At the DFT-r2SCAN level, PuAgAc2O8 (space group P-1) shows a cell volume per atom of 16 Å3/atom.

At the DFT-r2SCAN level, Ga5Zn4Ag (space group C2/m) shows a per-atom electron population of the occupied Ga(4p) states of 2.3 and a gallium 4p band centre (filled states only, Fermi level at zero) of -4.13 eV.

At the DFT-r2SCAN level, Al5Ag3Ca (space group Cmcm) shows a bare intraband plasma frequency ħω_p of 4.00 eV, a minimum Drude plasma frequency over polarization directions of 3.30 eV, a lowest volume plasmon energy Ep of 12.34 eV, a negative of the ratio of the real to the imaginary part of the permittivity at 633 nm of 0.26, an αs (opaque sample) of 35 % and a VLT (10 nm film) of 16 %.

At the r2SCAN+rVV10 level, OsK2I2Cl4 (space group C2/m) shows an electron DOS effective mass of 2.6 m_e, a NC (300 K) of 1.1e+20 cm^-3, an energy of the next same-spin conduction band above the lowest conduction band of 0.09 eV, a valence-band hole effective mass of 7.9 m_e, a density-of-states mass md* for holes of 9.8 m_e and an effective density of states in the valence band at 300 K of 7.7e+20 cm^-3.